Calculated properties

TM gives beta-beryllium nitride (+2.4% biaxial strain in the (0001) plane) a strain energy of 13.14 meV/atom and a mean biaxial stress (tension positive) of 12.60 GPa.
DFT (PBEsol) gives HgZn2Te3 (P3m1) (+2.4% shear strain between [1-100] and [11-20]) a strain energy of 1.154 meV/atom and a shear stress of 0.512 GPa.
DFT-LDA gives Pb3Sn2Se4Te (R3m) (+6.75% shear strain between [0001] and [1-100]) a strain energy of 20.01 meV/atom and a shear stress of 3.440 GPa.
r2SCAN meta-GGA gives KNa$_{2}$LaI$_{6}$ (R3) (+1.5% biaxial strain in the (0001) plane) a strain energy of 1.106 meV/atom and a mean biaxial stress (tension positive) of 0.269 GPa.
PET-OMat-S (machine-learned potential) predicts that CaAgRhH$_{6}$ (F-43m) (-1.5% uniaxial strain along [001]) has a strain energy of 0.455 meV/atom and a uniaxial stress (tension positive) of -1.017 GPa.
rVV10 predicts that indium monoselenide (C2/m) (-4.5% uniaxial strain along [001]) (remark: doubtful: it relaxed to a cell whose proportions differ from the given one's by over 8%) has a strain energy of 2.196 meV/atom and a uniaxial stress (tension positive) of -0.582 GPa.
PET-OMat-S (machine-learned potential) predicts that NiRhF6 (R-3) (+2.4% biaxial strain in the (0001) plane, other dimensions held) has a strain energy of 2.495 meV/atom and a mean biaxial stress (tension positive) of 1.300 GPa.
rMS-RPBEl predicts that KAgC2 (P4/mmm) (-2.25% biaxial strain in the (110) plane) has a strain energy of 13.22 meV/atom and a mean biaxial stress (tension positive) of -3.693 GPa.
r2SCAN meta-GGA predicts that InAlPAs (Pmm2) (+2% biaxial strain in the (001) plane) has a strain energy of 6.137 meV/atom and a mean biaxial stress (tension positive) of 2.008 GPa.
r2SCAN meta-GGA gives Pb$_{2}$Sn$_{2}$Se$_{2}$STe (Cm) (+2% biaxial strain in the (001) plane) a strain energy of 3.320 meV/atom and a mean biaxial stress (tension positive) of 0.811 GPa.
r2SCAN meta-GGA gives PbSnSSe (P2/m) (-0.8% biaxial strain in the (010) plane) a strain energy of 1.108 meV/atom and a mean biaxial stress (tension positive) of -0.832 GPa.
PET-OMAD-S (machine-learned potential) predicts that Mg3BN3 (P4/mmm) (+2.4% shear strain between [110] and [001]) has a strain energy of 0.759 meV/atom and a shear stress of 0.931 GPa.
r2SCAN meta-GGA predicts that GaAlN2 (P4/mmm) (-1.5% uniaxial strain along [100]) has a strain energy of 3.374 meV/atom and a uniaxial stress (tension positive) of -7.922 GPa.
r2SCAN meta-GGA gives Sr$_{4}$Ti$_{3}$O$_{10}$ (I4/mmm) (+0.8% biaxial strain in the (110) plane) a strain energy of 1.662 meV/atom and a mean biaxial stress (tension positive) of 2.595 GPa.
PBEsol+D3 gives barium hexafluorostannate (R-3m) (+2% uniaxial strain along [11-20]) a strain energy of 1.239 meV/atom and a uniaxial stress (tension positive) of 1.208 GPa.
r2SCAN+rVV10 gives 2H-molybdenum ditelluride (P6$_{3}$/mmc) (+2% biaxial strain in the (0001) plane, other dimensions held) a strain energy of 9.485 meV/atom and a mean biaxial stress (tension positive) of 2.974 GPa.